Calculated properties

adsorbate-free Ir(111), reaction W(CO)6 → W(CO)5* + CO* (dissociative adsorption), A = 1.02 nm² per surface cell
functional: rev-vdW-DF2//r2SCAN+rVV10
remark: r2SCAN+rVV10 missed its lab check on barriers; a barrierless path may exist; a higher saddle may lie on the way; other bonds change too
activation barrier relative to the start of the reaction pathway: 0.07 eV
ETS relative to separated reactants: -2.49 eV
energy barrier of the reverse step: 0.07 eV

bare Mo(110), C atom (in C6H18N3Ti; bonded to 3 H and N; C-N 1.46 Å; one of 5 alike) of the adsorbed product of the step Ti(NMe2)4 → Ti(NMe2)3* + NMe2*, coverage 0.89 per nm²
functional: RPBE ΔSCF on r2SCAN+rVV10 geometries
remark: not checked against measurements; the product may have lower forms
core-level C 1s binding-energy shift (relative to C bonded to 3 H and N in gaseous Ti(NMe2)4, a mean over 8 such atoms, after adding the adsorbate-free surface's work function): -0.70 eV

wurtzite AlN in P63mc, Ca on Al's site next to Mg on Al's site, charge +1, spin 3/2, about Cs symmetry, nucleus: Ca with 5 N at 2.20 to 2.75 Å, part of the defect, 2.2 Å from the atom with the most spin
functional: DD-PBE0 on HSE06 geometries
remark: a state with opposed spins is lower; the ground state is unsure; the isotropic part lacks core polarization
A_iso(⁴³Ca): -27.5 MHz
anisotropic ⁴³Ca hyperfine constant b (A∥ = a + 2b): 2.54 MHz

amorphous In-Ga mixed oxide with a molar In-to-Ga ratio of 1:5, O atom (bonded to 1 In and 2 Ga; 3.13 Å from the defect) at interstitial H (charge +1; as a hydroxyl; nearest metals Ga at 2.5 Å, In at 2.6 Å, Ga at 2.6 Å, In at 2.6 Å and Ga at 2.7 Å)
functional: LAK on r2SCAN geometries
remark: such values missed their lab check; a learned potential made the glass
C_Q (e²qQ/h) of ¹⁷O: 4.31 MHz

gaseous WOCl2, name: dichlorooxotungsten
functional: binary-encounter-Bethe (BEB) theory on G0W0 levels//ωB97X-D3(BJ)
remark: not checked against measurements; a ground state's spin is unsure
total cross section for ionization by electron impact at 70 eV: 12.9 Å²
total cross section for ionization by electron impact at 100 eV: 12.6 Å²
total cross section for ionization by electron impact at 200 eV: 10.0 Å²
total cross section for ionization by electron impact at 500 eV: 5.90 Å²
total cross section for ionization by electron impact at 1000 eV: 3.58 Å²

a-Al2O3 (7.2 OH/nm²), band of the Al-O stretch of OH bonded to Al (one mode per cell) at the reacting site after the step O-H* + HfCl4 → O-HfCl3* + HCl, in-plane cell area of 1.1 nm²
functional: PBEsol
remark: not checked against measurements; one small patch, and a learned potential made the glass; other bonds also changed, which the equation doesn't show; the product may have lower forms
absolute IR intensity A per cell (E-field perpendicular to the surface): 3.5 km/mol

ZrO2 with the monoclinic P21/c structure and dual cation substitution by Sr (6.25%) and Mo (6.25%), fully relaxed, single Zr28Sr2Mo2O64 SQS
functional: PBEsol
remark: not checked against measurements
energy referenced to the polar Pca21 structure: -31.1 meV per formula unit

(B, Y) co-doped layered hexagonal AlN with 8.33% B and 8.33% Y on the cation sites, layers held flat, fully relaxed, single Al40B4Y4N48 SQS
functional: r2SCAN+rVV10
cell volume per cation: 20.31 Å³
unit-cell c/a ratio: 1.299

wurtzite GaN in P63mc, Li on Ga's site next to Sc on Ga's site, charge -1, spin 1/2, about C1 symmetry, nucleus: Ga with 4 N at 1.92 to 1.95 Å, 1.95 Å from the atom with the most spin
functional: PBEsol on HSE06 geometries
remark: the isotropic part lacks core polarization
gallium-69 contact hyperfine constant: -68.1 MHz
Ga-69 dipolar hyperfine constant A_dip (A∥ = A_iso + 2A_dip): 2.55 MHz

Al3GaP4 in P-43m, lead atom occupying an aluminum lattice site, ordered alloy, at the chemical-potential limit that minimizes the defect formation energy, μ_Pb = -0.04 eV and μ_Al = -1.44 eV referenced to the elements
functional: r2SCAN with HSE06 band edges
remark: not checked against measurements
formation energy E_f of the defect with charge +1 for a Fermi level at the top of the valence band: -0.26 eV
formation energy E_f of the defect with charge -1 for a Fermi level at the top of the valence band: 3.82 eV
defect formation energy with EF halfway between the VBM and CBM: 0.89 eV

α-cristobalite SiO2(101) with an F coverage of 4.9 nm⁻², ligand transfer F* + Al(C2H5)3 → C2H5* + AlF(C2H5)2, which hands C2H5 to a top Si atom (originally bonded to 3 O and 1 F), surface area of 1.63 nm² per cell
functional: HSE06-D3(BJ)//r2SCAN+rVV10
remark: r2SCAN+rVV10 missed its lab check on barriers; a higher saddle may lie on the way
activation barrier relative to the adsorbed state: 0.81 eV
transition state energy with respect to the separated reactants: 0.12 eV
Ea,rev (from the adsorbed products): 1.53 eV
overall activation barrier including product desorption (maximum energy increase from any state to a subsequent one): 0.81 eV

the reaction Si3H8* → SiH3SiH2SiH2* + H* on Si-terminated C54-TiSi2(111) precovered with 5.9 I per nm², 1.36 nm² cell
functional: rev-vdW-DF2
remark: the layer has a lower arrangement that the search missed; the layer rearranges into a higher form than its reference, and a lower one may exist
silicon-hydrogen distance in the activated complex (bond being broken): 2.01 Å
magnitude of the imaginary vibrational wavenumber at the saddle point, slab kept rigid: 6 1/cm
net QTAIM charge on the adsorbate in the transition state: -0.43 e
zero-point energy contribution to the forward activation barrier: -0.05 eV

HfO2 in Pca21, La on Hf's site next to a vacancy of O, charge 0, spin 1/2, on the O site with 3 Hf at a mean 2.10 Å, about C1 symmetry, nucleus: O with 4 Hf at 2.12 to 2.24 Å, 2.17 Å from the atom with the most spin
functional: HSE06
remark: the electron may be partly the host's own
spin-up minus spin-down p occupation in the atom's PAW sphere: 0.005 electrons

a-InGaZnO4, H atom (neighbours Zn at 1.57 Å (which has 3 O), In at 2.25 Å (6 O); nearest O at 2.48 and 2.67 Å) at an O vacancy with one H 2.3 Å away (charge +1; as H on metal; the missing O was bonded to 1 In, 1 Ga and 2 Zn; the metals nearest to the vacant site are Ga at 2.0 Å, Zn at 2.2 Å, Zn at 2.4 Å, In at 3.0 Å and Ga at 3.1 Å)
functional: HSE06 on r2SCAN geometries
remark: such values missed their lab check, which had only other elements; a learned potential made the glass
quadrupolar coupling C_Q(²H): 0.072 MHz
EFG asymmetry parameter η: 0.10

a shorted capacitor of polar (Pca21) HfO2 (001) between N-ended TaN(111) electrodes, 8 cation planes thick, rock-salt TaN strained to fit the film, abrupt single-domain model, polarization counted from cubic fluorite
functional: PBEsol with a finer k-mesh on r2SCAN+rVV10 geometries
remark: the same calculation in HSE06 missed its lab check; an electrode reconstructed
conduction-band offset from the electrode Fermi level (P away from the interface): 1.32 eV
Φn (P pointing toward the interface): 3.24 eV
depth of the valence-band maximum below the electrode Fermi level (P toward the interface): 1.25 eV

antipolar orthorhombic (Pbca) HfO2 doped with 3.12 cat.% Be, charge-compensated by oxygen vacancies on 1.56% of the O sites, epitaxially strained to the (111) plane of the polar phase at 0% biaxial strain, in its own lowest-energy orientation, single Hf31BeO63 SQS
functional: LDA
remark: not checked against measurements
smallest pseudocubic lattice constant: 4.971 Å
bpc (apc ≤ bpc ≤ cpc): 4.987 Å
long-axis lattice parameter of the pseudocubic cell: 5.180 Å

chlorine-passivated germanium (001) surface with 2×1 periodicity, reaction GeCl2(g) + Cl* → GeCl3* (insertion in a surface bond) at a surface Sn atom next to Ge, A = 2.56 nm² per surface cell
functional: transition-state theory on ωB97M-V//r2SCAN+rVV10
remark: not checked against measurements
log₁₀ of the rate of crossing the barrier from the gas, per free site, in s⁻¹, at p = 1 Torr and T = 300 °C: -0.9
log₁₀ of the rate of crossing the barrier from the gas, per free site, in s⁻¹, at p = 1 Torr and T = 400 °C: -0.6
log₁₀ of the rate of crossing the barrier from the gas, per free site, in s⁻¹, at p = 1 Torr and T = 500 °C: -0.4
common logarithm of the rate constant in s⁻¹ for the adsorbed reactant to cross the barrier at 300 °C: 7.8
common logarithm of the rate constant in s⁻¹ for the adsorbed reactant to cross the barrier at 400 °C: 8.5
common logarithm of the rate constant in s⁻¹ for the adsorbed reactant to cross the barrier at 500 °C: 9.0

fcc Rh Σ9 (114)[1-10] symmetrical tilt grain boundary containing Ag, substitutional at Rh site, 0.82 solute atoms/nm²
functional: r2SCAN + Landauer transport
remark: this method missed its lab check on pure metals' clean boundaries; may not be converged
ΔγGB (specific resistance change from the clean GB): 0.041 fΩ m²
Sharvin-corrected specific resistance: 0.451 fΩ m²
mean reflection coefficient for electrons: 51.7 %
area-normalized Landauer conductance: 1.147 ×10¹⁵ S/m²

a shorted capacitor of wurtzite Al0.67Sc0.33N (0001) between Ti-ended TiN(111) electrodes, 8 cation planes thick, ordered alloy with zigzag chains of the rarer cation, rock-salt TiN strained to fit the film, abrupt single-domain model, with Mo in place of the metal of the electrode's first plane at its top interface
functional: PBEsol with a finer k-mesh on r2SCAN+rVV10 geometries
remark: not checked against measurements; the electrode is strained by up to 5.6%; an electrode reconstructed
energy per unit area for upward polarization relative to downward: -0.53 J m-2

third transition state for Al–P bond cleavage in AlCl2(H2O)-PH2 (AlP cluster model) by HBr in water, 3 further explicit waters, etchant at 1 mol/L, its parts already together, a path on which the metal first binds the new group; at this point: Al-P breaks
functional: B3LYP-D4/C-PCM
internuclear distance of the scissile Al–P bond to the leaving group: 3.202 Å
absolute value of the imaginary frequency: 58 1/cm

amorphous oxide with a metal composition of In:Ga:Zn = 1:1:4, Zn atom (bonded to 4 O; 3.25 Å from the defect) at an O vacancy (charge 0; the missing O was bonded to 2 In and 2 Zn; nearest metals In at 1.5 Å, Zn at 1.8 Å, Zn at 2.2 Å, Ga at 3.0 Å and In at 3.1 Å)
functional: r2SCAN
remark: such values missed their lab check; a learned potential made the glass
C_Q(⁶⁷Zn): 39.5 MHz
EFG asymmetry parameter η: 0.44

complex of added hydrogen and a trivalent carbon center (back-bonded to three Si) near the interface in structural model 3 of SiO2-covered polar-face 4H-SiC, 0.9 Å deep in 4H-SiC, interface 2, C-face (000-1) 4H-SiC/SiO2
functional: HSE06
remark: one site in one model; a lower structure may be missing; this method missed its lab check
Eb(H) at constant q = 0 (vs. free H atom, Eb > 0 means bound): 4.48 eV
H binding energy EB w.r.t. the free atom in the p-type limit (EF at the VBM of 4H-SiC, positive means bound): 4.48 eV
E_bind(H) (isolated-atom reference, exothermic positive, EF at midgap of 4H-SiC): 4.48 eV
energy gain on capture of a neutral H atom from vacuum (Fermi level at the 4H-SiC conduction-band minimum, positive if exothermic): 3.14 eV

zinc-blende GeSi in F-43m, silver atom occupying a silicon lattice site, an ordered alloy, charge -2, spin 1/2, about C1 symmetry, nucleus: Si with 4 Ge at 2.40 to 2.41 Å, 6.01 Å from the atom with the most spin
functional: DD-PBE0 on HSE06 geometries
N↑ − N↓ in the atom's Voronoi cell: 0.038 electrons

bare RuAl(110) surface, ordered monolayer of the thiol C11H22S (R-SH → RS* + ½ H2, R = undec-10-enyl)
functional: r2SCAN+rVV10 on rev-vdW-DF2 geometries
remark: this kind of calculation missed its lab check; r2SCAN+rVV10's magnetism here may be an artefact
packing density with the lowest energy per molecule among 3.19, 3.99 and 5.32: 3.99 molecules/nm²